DFT results

r²SCAN run on Sc3SiN (space group P4/mbm) finished: dip position in the reflection spectrum = 480 nm, reflectance at the dip = 36 %
r²SCAN run on BaMgGa2Si (space group Imm2) finished: orbital-resolved DOS at EF for Ba 5d (eV⁻¹ per Ba atom) = 0.18, orbital-resolved DOS at EF for Ga 4s (eV⁻¹ per Ga atom) = 0.043, orbital-resolved DOS at EF for Ga 4p (eV⁻¹ per Ga atom) = 0.21, orbital-resolved DOS at EF for Si 3p (eV⁻¹ per Si atom) = 0.19
r²SCAN run on ScZr2Cu (space group P4mm) finished: Sc–Cu nearest-neighbor distance = 2.81 angstrom, Zr–Cu nearest-neighbor distance = 2.85 angstrom, distance between nearest zirconium atoms = 3.16 angstrom
r2SCAN shifted to the HSE06 gap run on K2PbP4O12 (space group I-4) finished: direct absorption onset at α = 1 μm⁻¹ = 6.82 eV, calculated absorption onset relative to the band gap = 0.17 eV, direct absorption onset at α = 10 μm⁻¹ = 6.83 eV, direct-transition absorption coefficient α(589 nm) = 0.00 per μm, ideal solar conversion efficiency of a 0.5 micron thick PV cell without phonon-assisted absorption = 0.0 %
r²SCAN run on AgSnAsS4 (space group Imma) finished: 4d-projected electron count per Ag site in the occupied bands = 9.8, band center ε_4d − E_VBM of occupied Ag states = -3.31 eV, 5s-projected electron count per Sn site in the occupied bands = 1.2, band center ε_5s − E_VBM of occupied Sn states = -8.42 eV, 5p-projected electron count per Sn site in the occupied bands = 1.9, 4s-projected electron count per As site in the occupied bands = 2.0
r2SCAN+U run on MnCrTeO6 (space group C2/c) finished: size of the spin moment per manganese atom with spin-orbit interaction included = 3.63 μB, size of the spin moment per chromium atom with spin-orbit interaction included = 2.33 μB, total spin magnetic moment with spin-orbit coupling = 7.00 μB per formula unit
r2SCAN+rVV10 run on Rb3Sc2PuSe6 (space group C2/m) finished: ΔE_hull = 10 meV atom⁻¹, cohesive energy per atom = 4.41 eV per atom, crystallographic density Dx = 5.14 g/cm³, formation energy per atom including spin-orbit coupling = -1.835 eV per atom
r²SCAN run on Sc4Ru2In5 (space group P2/m) finished: width of the photon-energy range with hyperbolic dispersion = 0.00 eV, interband ε2 averaged over 800–2500 nm = 42
r²SCAN run on YRu2RhB2 (space group Cmmm), 99Ru Mössbauer spectrum finished: Ru isomer shift δ (vs. Ru metal) = -0.19 mm/s, nuclear quadrupole coupling constant of ruthenium = 0.41 mm/s, zz component of the Ru electric-field-gradient tensor in its principal axis system = 5.28 ×10²¹ V/m², asymmetry parameter of the electric field gradient at Ru = 0.85
r²SCAN run on Ti2CrGe6 (space group C222) finished: absolute value of the nuclear quadrupole coupling constant of chromium = 2.00 MHz, position of the highest-frequency peak in the chromium NQR spectrum = 1.03 MHz
r²SCAN run on Ba2Hf3O8 (space group C2/m) finished: electron density-of-states effective mass = 1.0 m_e, effective density of states for electrons at T = 300 K = 2.6e+19 per cm³, splitting between the lowest and second-lowest conduction bands = 0.34 eV, hole mass = 3.6 m_e, hole DOS mass mdh = 9.0 m_e, effective DOS Nv (T = 300 K) = 6.8e+20 per cm³
r2SCAN+rVV10 run on RbYCl4 (space group C2/c) finished: average electron effective mass = 6.00 m_e
r²SCAN run on Zr2Nb3Ru (space group P63/mmc) finished: width of the photon-energy range with hyperbolic dispersion = 0.00 eV, interband ε2 averaged over 800–2500 nm = 59
r²SCAN run on FeIr4Zn2Ge (space group P4/mmm) finished: optical dielectric constant (real part, 633 nm) = 6.9, imaginary part of the dielectric constant at a wavelength of 633 nm = 22
r²SCAN run on Sc2Pd4Sn3 (space group P-3m1) finished: formation energy from the elements = -0.69 eV per atom
r²SCAN run on Chevrel-phase TlMo6S8 finished: formation energy from the elements = -0.77 eV per atom